formula	space group	case	functional	remark	result
β-Ga2O3	C2/m	Al on Ga's site next to Zr on Ga's site, charge +1, on the Ga site with 6 O at 1.94 to 2.07 Å, atom: Al with 6 O at 1.86 to 2.03 Å, part of the defect	HSE06 ΔSCF on r2SCAN geometries	such values missed their lab check, which had only other elements	Al 2p core-level shift with respect to Al_Ga in the 0 charge state 0.46 eV
Si2N2O	Cmc21	Mn on Si's site, net spin 4 μB at charge -1 and 5 μB at charge -2	HISS	such values missed their lab check	full width at half maximum of the emission band at 0 K for electron capture at charge -1 0.62 eV; PL band width W(0 K) for hole capture by the -2 state 0.60 eV